Computed values

| crystal | symmetry | case | method | result | experimental value |
|---|---|---|---|---|---|
| orthorhombic O7Sn2Sr3 | Cmcm | - | HSE06 | calculated widest gap near the Fermi level 4.138 eV; calculated gap between filled and empty levels 4.138 eV | - |
| trigonal BaIrO6Sb | P312 | neutral point defect Sb_i, 27 atoms/cell | r²SCAN | calculated widest gap near the Fermi level 1.349 eV; calculated gap between filled and empty levels 0.168 eV | - |
| MgAg3Ga3 | R-3 | neutral Mg vacancy, 28-atom cell | GGA-PBEsol | density of states within about 0.4 eV of the Fermi level 0.272 states/eV per atom | - |
| VNbO4 | Pmma | Hf substituting for Nb, 1 in 4 | GGA-PBEsol | density of states within about 0.4 eV of the Fermi level 0.331 states/eV per atom; spin polarisation near the Fermi level 78.37 %; net spin moment of the cell 6.939 μB; largest spin moment on one atom 1.240 μB | - |
| tetragonal C4Cu4LuY3 | I-42m | - | PET-OMat-S (machine-learned potential) | shear modulus (Hill average) 57.39 GPa; Young's modulus (Hill average) 148.4 GPa; highest zone-centre vibration of the computed cell 818.7 cm⁻¹; energy of mixing from YCuC and LuCuC in the P42/mmc structure 0.835 meV/atom; Poisson's ratio (Hill average) 0.293; longitudinal speed of sound in a polycrystal 5.465 km/s | - |
| orthorhombic CGe5Si5Sn | Pmm2 | - | r²SCAN+SOC | density of states within about 0.4 eV of the Fermi level 0.103 states/eV per atom | - |
| monoclinic ordered PbSe0.5Te0.5 | C2/m | (010) face, 17.8 Å thick layer | r²SCAN | surface energy 0.29 J/m2 | - |
| tetragonal AuF4Sr | I4/mcm | - | optB88-vdW | density of states within about 0.4 eV of the Fermi level 0.444 states/eV per atom | - |
| ordered W0.4Mo0.6Se2 | - | 2D form | r²SCAN | lattice constant a 3.318 Å; lattice constant b 28.74 Å; height between the outermost atoms 3.317 Å | - |
| tetragonal CrN2Nb2Ru | P4mm | (110) face, 6.4 Å thick layer | HSE06 | density of states within about 0.2 eV of the Fermi level 0.357 states/eV per atom | - |
| RhAsTe | P213 | (001) surface, 12.3 Å film | HSE06 | calculated smallest direct gap 0.627 eV | - |
| ScZrP2 | P4/mmm | B substituting for P (next to 2 Sc and 4 Zr), 1 in 16 | GGA-PBEsol | substitution energy 1.99 eV | - |
| orthorhombic AgInTe2 | Pna21 | - | HSE06 | density 5.798 g/cm³; mean distance to the nearest neighbour 2.802 Å; lattice constant a 7.898 Å; lattice constant b 9.203 Å; lattice constant c 7.531 Å; mean distance from Te to its 4 nearest neighbours 2.812 Å | AgInTe2 (chalcopyrite, I-42d): density = 6.12 g/cm³ (X-ray) |
| MgZnS2 | Pmn21 | Cd substituting for Zn, 1 in 16 | DD-RSH-CAM | calculated widest gap near the Fermi level 4.680 eV; calculated gap between filled and empty levels 4.680 eV | - |
| tetragonal ordered Ta0.2Nb0.8Ru | P4/m | (110) face, 10.1 Å thick layer | HISS | density of states within about 0.2 eV of the Fermi level 0.336 states/eV per atom | - |
| Ag2GeSiTe4 | Fmm2 | In substituting for Ge, 1 in 4 | r²SCAN+D3(BJ) | substitution energy -0.76 eV | - |